Compound & Symmetry & Case & Functional & Remark & CBM depth below vacuum [eV] & observed \\
\hline
monoclinic ordered MoS$_{1.25}$Se$_{0.25}$Te$_{0.5}$ & Cm & 2D slab, 1L & r2SCAN+D3(BJ) & doubtful & 3.71 & - \\
monoclinic ordered H$_2$Cd$_{0.5}$Zn$_{0.5}$O$_2$ & P2/m & 2D slab, 2 layers thick & PBEsol+D3 & - & 1.78 & - \\
cinnabar HgTe & P3$_1$21 & (10$\bar{1}$0) surface, 13.7-Å-thick slab & GGA-PBE & - & 4.10 & HgTe (F-43m): electron affinity 5.5 eV \\
monoclinic ordered Hf$_{0.5}$Ti$_{0.5}$O$_2$ & P2/c & (001) surface, 7.6-Å-thick slab & GGA-PBEsol & - & 3.72 & - \\
β-Sn3N4 & P63/m & (0001) surface, 8.6 Å film & HSE & - & 5.33 & - \\
orthorhombic Na$_2$LiGaAs$_2$ & Cmce & (110) surface, 9.2-Å-thick slab & PBE0@PBE & - & 2.84 & - \\
monoclinic In$_3$PAs$_2$ & C2 & (100) surface, 6.3-Å-thick slab & SCAN & - & 4.58 & - \\
MgZn2O3 & C2/m & (100) surface, 13.4 Å film & LDA & - & 4.36 & - \\